First-principles data

PBE run on GeSi5C5Sn [P3m1] finished: density of states within about 0.4 eV of the Fermi energy = 0.151 states/eV per atom
PET-MAD-S 1.6 (machine-learned potential) run on orthorhombic TaNb2C3 [Immm, orthorhombic] finished: bulk modulus = 230 GPa